Computed values

Task: estimate the r2SCAN+rVV10 result for monoclinic (P21/c) ZrO2 with Gd on 6.25% of the cation sites and Nb on 6.25% of the cation sites (stress-free, one quasi-random Zr28Gd2Nb2O64 cell).
Answer: effective coordination number of gadolinium 6.8, average bond length of Gd 2.282 Å, effective coordination number of zirconium 6.7, average bond length of Zr 2.143 Å, effective coordination number of niobium 6.4 and average bond length of Nb 2.044 Å

Q: What does r2SCAN with HSE06 band edges give for Co_i in m-HfO2 (dopant-favourable growth limit, μ_Co − μ_Co(elemental) = 0 eV) (remark: a lower state may be missing; not checked against measurements)?
A: The ΔE_f(q = +2) with the Fermi energy at the VBM is -3.45 eV, the ΔE_f(q = +1) with the Fermi energy at the VBM is -0.46 eV, the ΔE_f(q = 0) with the Fermi energy at the VBM is 3.73 eV, the ΔE_f(q = -1) with the Fermi energy at the VBM is 8.32 eV and the defect formation energy E^f for a mid-gap Fermi level is 2.23 eV.

Q: What does r2SCAN+rVV10 give for wurtzite AlN with Sr on 25% of the cation sites and Ti on 25% of the cation sites (stress-free, one quasi-random Al24Sr12Ti12N48 cell, single domain) (remark: not checked against measurements)?
A: The e33 is 1.50 C/m2, the e31 is -0.29 C/m2, the e15 is -0.28 C/m2 and the e31,f is -1.05 C/m2.

Task: estimate the r2SCAN meta-GGA result for Cu (Fm-3m) (under a constant hydrostatic pressure of 4 GPa, in tension along [100], other stresses relaxed, stress and strain counted from the hydrostatic state) (remark: past the first instability in r2SCAN).
Answer: transverse strain ε_[010] under an applied tensile strain of 25% -5.7 %, transverse strain ε_[010] under an applied tensile strain of 27.5% -6.0 %, transverse strain ε_[010] under an applied tensile strain of 30% -6.2 %, transverse strain ε_[010] under an applied tensile strain of 32.5% -6.4 %, transverse strain ε_[010] under an applied tensile strain of 35% -6.5 % and transverse strain ε_[010] under an applied tensile strain of 37.5% -6.6 %

Task: estimate the transition-state theory on optB88-vdW//r2SCAN+rVV10 result for the reaction [C2H3O2]* + Mo(MeCp)(CO)2(NO) → [C2H3O2]Mo(MeCp)(CO)(NO)* + CO (Mo(MeCp)(CO)2(NO) = dicarbonyl(methylcyclopentadienyl)(nitrosyl)molybdenum) at a full inhibitor layer of acetic acid (bound by AcOH + OH* → C2H3O2* + H2O; 5.4 per nm²), less one molecule per cell, on amorphous Al2O3 surface with an OH density of 7.2 nm⁻² (1.11 nm² surface unit cell, gas-phase pressure of 10 Pa) (remark: not checked against measurements; an unconfirmed saddle; one patch of a glass that a learned potential made; the reference layer relaxed to a lower form; the slab has a lower form; with estimated vibrations).
Answer: log10 of the site-normalized net reaction rate in s⁻¹ at 150 °C, with competing channels neglected -10.6, log10 of the site-normalized net reaction rate in s⁻¹ at 250 °C, with competing channels neglected -8.8 and log10 of the site-normalized net reaction rate in s⁻¹ at 350 °C, with competing channels neglected -7.5

Q: What does transition-state theory on rev-vdW-DF2//r2SCAN+rVV10 give for the reaction [C4H10O3P]H* + Hf(NMe2)4 → [C4H10O3P]Hf(NMe2)3* + HNMe2 (Hf(NMe2)4 = tetrakis(dimethylamido)hafnium) at a full inhibitor layer of butylphosphonic acid (bound by BuPO3H2 → PC4H10O3* + ½ H2; 5.4 per nm²), less one molecule per cell, on bare W(110) surface (1.48 nm² surface unit cell, gas-phase pressure of 10 Pa) (remark: not checked against measurements; the reference layer relaxed to a lower form; with estimated vibrations)?
A: The Arrhenius activation energy at 250 °C, relative to the adsorbed state is 1.50 eV, the base-10 logarithm of the unimolecular rate constant from the adsorbed state in s⁻¹ at 250 °C is -5.9 and the log10 of the reaction probability per impingement at T = 250 °C is -20.2.

Task: estimate the r2SCAN+rVV10 result for Zn and Ge co-doped wurtzite GaN (16.7% and 16.7% of cation sites, respectively) (σ = 0, single SQS configuration, Ga32Zn8Ge8N48) (remark: not checked against measurements).
Answer: thickness coupling coefficient kt² 1.3 %

Q: What does r2SCAN on HSE06 geometries give for the (Mg_Zn–Zn_Ga) defect complex in InGaZnO4 (P2/m) (Ga and Zn ordered in rows, charge 0, spin 1/2, about C1 symmetry, nucleus: Mg with 5 O at 1.96 to 2.10 Å, part of the defect, 2.04 Å from the atom with the most spin) (remark: the isotropic part lacks core polarization)?
A: The ²⁵Mg isotropic hyperfine coupling constant is 2.13 MHz and the magnesium-25 anisotropic HFCC b defined by A∥ = a_iso + 2b is -0.15 MHz.

Task: estimate the ωB97X-D3(BJ) result for the saddle point for the gas-phase MoO2I2 + SiH4 → MoO2(SiH3)I + HI silylation reaction (singlet-state reaction).
Answer: distance between the H and I atoms of the bond being made 1.70 Å and Mayer bond order of the forming H-I bond 0.67

Q: What does HSE06 on r2SCAN geometries give for an In atom (bonded to 5 O; 2.66 Å from the defect) at interstitial H (charge -1; as a hydroxyl; nearest metals In at 2.5 Å, In at 2.7 Å, Zn at 2.7 Å, In at 2.8 Å and Ga at 3.0 Å) in amorphous InGaZnO_x (In/Ga/Zn molar ratio 2/1/1) (remark: such values missed their lab check, which had only other elements; a learned potential made the glass; metals trap two of the electrons, and in HSE06 such forms are almost never as stable as charge +1; includes a lasting rearrangement of the glass; the sign means little, as η is near 1)?
A: The nuclear quadrupole interaction constant C_Q(¹¹⁵In) is 200 MHz.

Q: What does r2SCAN meta-GGA give for an O atom (bonded to 2 Ga and 2 Zn; to 1 Ga and 2 Zn without the defect; 3.93 Å from the defect) at interstitial H (charge -1; as H on metal; nearest metals Zn at 1.7 Å, Zn at 1.8 Å, Zn at 1.9 Å, Ga at 3.1 Å and Ga at 3.5 Å) in a-Ga-Zn-O (cation ratio Ga:Zn = 2:1) (remark: such values missed their lab check; a learned potential made the glass; usually not the lowest form at this charge; includes a lasting rearrangement of the glass)?
A: The C_Q (e²qQ/h) of ¹⁷O is 2.92 MHz and the quadrupolar asymmetry is 0.21.

Q: What does r2SCAN meta-GGA give for N on C's site at the threading edge (a-type) dislocation in SiC (P63mc) (4H polytype, Burgers vector 1/3⟨11-20⟩, line along [0001], glide plane (1-100), lowest core structure found, one defect per 10.1 Å of line) (remark: not checked against measurements)?
A: The ε(+1/0) − E_VBM,bulk at the core is 0.73 eV and the ε(0/-1) − E_VBM,bulk at the core is 1.17 eV.

Task: estimate the ωB97M-V//ωB97X-D3(BJ) result for the gas-phase EI fragmentation pathway PbI4 + e⁻ → PbI3 + I⁺ + 2e⁻ (remark: not checked against measurements).
Answer: minimum energy thermochemically required for the reaction at 0 K 11.84 eV

Task: estimate the RPBE result for substitutional H (H_Si) in the off-centre configuration in ZrSi2 (Cmcm) (Si site, Wyckoff 4c, nearest neighbor Si, d_NN = 2.60 Å) (remark: not checked against measurements).
Answer: relative formation energy of H (most stable site = 0) under extreme Zr-rich conditions, at which a native defect forms at no energy cost 0.48 eV, relative formation energy of H (most stable site = 0) under extreme Si-rich conditions, at which a native defect forms at no energy cost 1.49 eV and E_f − E_f,min for H sites at mid-range chemical potentials 0.48 eV

Q: What does r2SCAN meta-GGA give for an In atom (neighbours O at 2.01, 2.06, 2.12, 2.25 and 2.29 Å; nearest metal Zn at 3.02 Å; 2.56 Å from the defect) at interstitial H (charge +1; as a hydroxyl; nearest metals Zn at 2.3 Å, In at 2.6 Å, In at 2.7 Å, In at 2.8 Å and In at 2.8 Å) in a-In-Zn-O (cation ratio In:Zn = 2:1) (remark: such values missed their lab check, which had only other elements; a learned potential made the glass)?
A: The nuclear quadrupole interaction constant C_Q(¹¹⁵In) is -288 MHz and the quadrupolar asymmetry is 0.32.

Task: estimate the HSE06 hybrid DFT result for Mg and Nb co-doped wurtzite GaN (16.7% and 8.33% of cation sites, respectively) (σ = 0, single SQS configuration, Ga36Mg8Nb4N48) (remark: not checked against measurements).
Answer: ε_⊥^S (static, E ⊥ c) 10.18 and static relative permittivity ε_r along c at constant strain 11.56

Task: estimate the ωB97M-V//ωB97X-D3(BJ) result for gaseous ZrCp2Me (name: bis(cyclopentadienyl)(methyl)zirconium) (remark: a ground state's spin is unsure).
Answer: Zr 4d AO contribution to the excess-electron MO (optimized anion) 65 %, C 2p AO contribution to the excess-electron MO (optimized anion) 23 %, Zr 5s AO contribution to the excess-electron MO (optimized anion) 9 % and root-mean-square (RMS) radius of the orbital occupied by the extra electron in the geometry-optimized anion 2.0 Å

Q: What does r2SCAN + T-matrix and Boltzmann transport give for Ag_In in InP (q = -2, n_def = 1 × 10²⁰ cm⁻³, no scattering by free carriers) (remark: this method missed its lab check on dopants that give free carriers; the defect's scattering is probably a little low; the change in the bonds probably reaches beyond the atoms calculated)?
A: The reduction in lattice thermal conductivity at 300 K is 52 % and the extra thermal resistivity at T = 300 K is 17 m K/kW.

Task: estimate the DFT (PBEsol) result for (Ca, Nb) co-doped monoclinic Hf0.5Zr0.5O2 (P21/c) with 6.25% Ca and 12.5% Nb on the cation sites (σ = 0, single SQS configuration, Hf13Zr13Nb4Ca2O64).
Answer: mean static k value at fixed strain 20.8, lowest principal clamped static permittivity ε^S 16.7, intermediate principal value of the clamped static dielectric tensor 21.7 and highest principal static relative permittivity at constant strain 23.9

Q: What does collision-limit rate theory on ωB97M-V//ωB97X-D3(BJ) give for the vapor-phase ligand metathesis of AlF3 with AlCl3 giving AlClF2 and AlCl2F (remark: not checked against measurements; no saddle was found, and the real rate may be far lower; the pair may be trapped as a complex)?
A: The decadic logarithm of an upper limit on the reaction rate constant in cm³ per molecule per second at 100 °C in the high-pressure limit is -9.5, the decadic logarithm of an upper limit on the reaction rate constant in cm³ per molecule per second at 200 °C in the high-pressure limit is -9.5, the decadic logarithm of an upper limit on the reaction rate constant in cm³ per molecule per second at 300 °C in the high-pressure limit is -9.5 and the decadic logarithm of an upper limit on the reaction rate constant in cm³ per molecule per second at 400 °C in the high-pressure limit is -9.4.

Q: What does DFT (PBEsol) give for the hcp Ru(0001) / B32 LiAl(110) junction (bottom-to-top order, 14:3 surface-cell match, maximum strain 2.2%, 4° twist between close-packed rows of successive crystals) (remark: the same calculation in r2SCAN missed its lab check; an idealized interface; a lower structure may exist)?
A: The work of adhesion between lower Ru and upper LiAl is 3.50 J/m².

Q: What does r2SCAN meta-GGA give for a Ga atom (with a share of the trapped electrons; neighbours O at 1.88, 1.88 and 1.90 Å; nearest metal In at 2.77 Å; 1.32 Å from the defect) at an O vacancy (charge 0; the missing O was bonded to 2 In, 1 Ga and 1 Zn; nearest metals Ga at 1.3 Å, In at 2.0 Å, In at 2.4 Å, Zn at 2.5 Å and In at 3.5 Å) in amorphous InGaZnO_x (In/Ga/Zn molar ratio 4/1/1) (remark: such values missed their lab check; a learned potential made the glass)?
A: The C_Q(⁷¹Ga) is -11.6 MHz and the quadrupolar asymmetry is 0.57.

Task: estimate the ωB97X-D3(BJ) result for the vapor-phase ligand metathesis of TaF5 with SiH2Cl2 giving TaClF4 and SiH2ClF.
Answer: new Ta–Cl bond length in the first product 2.27 Å, Mayer's bond order for the new tantalum-chlorine bond in the first-listed product 1.19, Hirshfeld atomic charge of tantalum in product 1 0.93 e, d(Si–F) of the new bond in the second product 1.59 Å, Si-F Mayer BO (bond formed, product 2) 1.11 and q_Hirshfeld(Si) in product 2 0.44 e

Q: What does rev-vdW-DF2 give for the band of the skeletal bend at C bonded to Mo and O (mixed with the skeletal bend at Mo bonded to five C and N; the higher in wavenumber of 2 such; 2 modes per cell) at the reacting site after the step Mo(CO)6 → Mo(CO)5* + CO on β-Si3N4(0001) with 6.0 NH2 and 6.0 NH per nm² (1.5 nm² cell) (remark: not checked against measurements; the product may have lower forms)?
A: The IR band intensity per simulation cell (electric field along the surface normal) is 0.0 km/mol.

Task: estimate the PBE0-D3(BJ) on r2SCAN+rVV10 geometries result for the reaction Si-O + H2 → Si-H + H-O of one molecule with one Si-O bond in vitreous Si2N2O (attack at the Si of one SiO3N1 unit, 1.6 Å bond taken as typical, leaving O shared by 2 Si with a bridging angle of 145°) (remark: a learned potential made the glass).
Answer: calculated band gap E_g at Γ of the pristine host (no molecule present) 4.96 eV and calculated E_g(Γ) of the cell in the reactant complex 4.99 eV

Task: estimate the ωB97M-V with measured sublimation enthalpies result for the reaction RuO4(g) + 8 N2H4(g) → Ru(s) + 12 H2(g) + 8 N2(g) + 4 H2O(g) (remark: this method missed its lab check).
Answer: reaction enthalpy at 298 K -15.79 eV

Task: estimate the DFT-LDA result for La-substituted polar orthorhombic Hf0.5Zr0.5O2 with La on 12.5% of cation sites and 3.12% of the O sites vacant to compensate it (ε_biax = +2%, (001) film, one Hf14Zr14La4O62 SQS, monodomain, axes: 1 long, 3 along P (P = 0 in fluorite)) (remark: not checked against measurements; the polar phase is strongly distorted).
Answer: effective piezoelectric coefficient d33,f of a clamped film along the film normal -3.94 pm/V

Q: What does PBEsol ΔSCF on r2SCAN geometries give for v_Ge in α-quartz GeO2 (P3_121) (charge -2, atom: O with 2 Ge at 1.75 to 1.91 Å, part of the defect) (remark: such values missed their lab check)?
A: The O 1s core-level binding energy shift from the defect-free crystal is -2.49 eV.

Q: What does optB86b-vdW on r2SCAN geometries give for vacancy-assisted Li migration in NiAl (Pm-3m) (substitutional on the Al site, paired with V_Al) (remark: the same calculation in r2SCAN missed its lab check; an upper bound)?
A: The activation energy for diffusion with a frozen-in vacancy concentration is 1.90 eV.

Task: estimate the B2GP-PLYP-D3(BJ)//ωB97X-D3(BJ) result for gaseous Ni(MeCp)2 (name: bis(methylcyclopentadienyl)nickel) (remark: this method's mean absolute error is over its lab check's limit; spin-contaminated).
Answer: AIE 6.15 eV

Q: What does ωB97M-V//ωB97X-D3(BJ) give for the gas-phase dissociative electron attachment e⁻ + Sc(MeCp)2 → Sc(MeCp)⁻ + MeCp (remark: not checked against measurements)?
A: The minimum energy thermochemically required for the reaction at 0 K is 3.82 eV.

Task: estimate the scalar-relativistic r2SCAN result for the Mg + Pd system (two neutral atoms in free space) (lowest electronic state found, positive when Pd carries the partial positive charge).
Answer: dipole moment function μ(R) at R = 1.8 Å -1.09 D, dipole moment function μ(R) at R = 2 Å -1.25 D and dipole moment function μ(R) at R = 2.2 Å -1.30 D